crystal	space group	theory	result
orthorhombic Ra3PuSe7	Imm2	r²SCAN+rVV10	average volume of radium atoms by Bader partitioning 31.1 Å3; average volume of plutonium atoms by Bader partitioning 19.8 Å3; average volume of selenium atoms by Bader partitioning 34.5 Å3
tetragonal Ag4USe5	I4/m	DFT (r2SCAN)	modulus of the U atomic spin moment with SO coupling 1.33 Bohr magnetons
trigonal RhPtCu	P3m1	DFT (r2SCAN)	first-neighbor distance r(Rh–Cu) 2.62 Å; shortest Rh–Rh distance 2.65 Å; first-neighbor distance r(Pt–Cu) 2.66 Å
tetragonal UPt2Ge2	P4/nmm	DFT (r2SCAN)	average volume of uranium atoms by Bader partitioning 21.3 Å3; average volume of platinum atoms by Bader partitioning 21.7 Å3; average volume of germanium atoms by Bader partitioning 14.6 Å3